DFT results

Q: What does r2SCAN meta-GGA give for a (112)-oriented surface of tetragonal NaNi6In13 (I-4m2) (remark: on the NaIn3 side of (112), C next to Ni, O to In and Na)?
A: The barrier to splitting gaseous CO2 in r2SCAN is 0.04 eV, the barrier to splitting adsorbed CO2 in r2SCAN is 0.51 eV, the transition-state energy for splitting CO2 in r2SCAN is 0.04 eV and the energy of CO2's fragments side by side in r2SCAN is -0.74 eV.

Q: What does r2SCAN meta-GGA give for the (112) surface of LiPd4GeSi (P4/mmm) (remark: on (112), C next to Pd, O to Si)?
A: The barrier to splitting gaseous CO2 in r2SCAN is 0.32 eV, the barrier to splitting adsorbed CO2 in r2SCAN is 0.64 eV and the transition-state energy for splitting CO2 in r2SCAN is 0.32 eV.